{"compound": "Mg2 Pd3 Zn1", "space_group": "P4/mmm, #123", "method": "DFT-PBEsol", "density of states within about 0.2 eV of the Fermi level [states/eV per atom]": 0.276, "shear modulus (Hill average) [GPa]": 48.66, "Young's modulus (Hill average) [GPa]": 128.7, "elastic constant C11 [GPa]": 186.1, "elastic constant C12 [GPa]": 74.89, "elastic constant C13 [GPa]": 105.5}
{"compound": "tetragonal germanium arsenide", "method": "HISS", "density of states within about 0.2 eV of the Fermi level [states/eV per atom]": 0.179, "mean Fermi velocity [10⁵ m/s]": 17.91}
{"compound": "As4 Ta3 W1", "space_group": "C2, #5", "method": "DFT (LDA)", "density of states within about 0.2 eV of the Fermi level [states/eV per atom]": 0.433}
{"compound": "Pt5 Ru1", "space_group": "Cmmm, #65", "method": "DFT (LDA)", "density of states within about 0.2 eV of the Fermi level [states/eV per atom]": 1.566}
{"compound": "infinite-layer SrCuO2", "space_group": "P4/mmm, #123", "system": "+2.25% uniaxial strain parallel to [100]", "method": "DFT-HSE06", "density of states within about 0.2 eV of the Fermi level [states/eV per atom]": 0.143, "energy relative to the unstrained cell [meV/atom]": 3.415, "uniaxial stress, positive in tension [GPa]": 3.599}
{"compound": "La2Y2PSbBi2", "space_group": "P2/m", "system": "-1.2% biaxial strain in the (100) plane", "method": "MS-PBEl", "density of states within about 0.2 eV of the Fermi level [states/eV per atom]": 0.148}
{"compound": "La1 Mg1 Pd1 Si2", "space_group": "I-4m2, #119", "method": "WC", "density of states within about 0.2 eV of the Fermi level [states/eV per atom]": 0.260}
{"compound": "Mg1 Nb1 Rh2", "space_group": "P4/mmm, #123", "method": "TM", "density of states within about 0.2 eV of the Fermi level [states/eV per atom]": 0.910, "mean Fermi velocity [10⁵ m/s]": 3.635}
{"compound": "Se3 Ta1 Te1 Zr1", "space_group": "P3m1, #156", "system": "4 GPa", "method": "sX-LDA", "density of states within about 0.2 eV of the Fermi level [states/eV per atom]": 0.592}
{"compound": "AuIn2", "space_group": "Fm-3m", "system": "+1% biaxial strain in the (110) plane, other dimensions held", "method": "AM05", "density of states within about 0.2 eV of the Fermi level [states/eV per atom]": 0.350, "mean Fermi velocity [10⁵ m/s]": 11.51}
{"compound": "La1 Sb1 Sc1 Te1", "space_group": "R3m, #160", "method": "rev-vdW-DF2", "density of states within about 0.2 eV of the Fermi level [states/eV per atom]": 0.475, "mean Fermi velocity [10⁵ m/s]": 5.466}
{"compound": "Pd3 W1", "space_group": "I4/mmm, #139", "method": "WC+SOC", "density of states within about 0.2 eV of the Fermi level [states/eV per atom]": 0.664, "mean Fermi velocity [10⁵ m/s]": 3.694}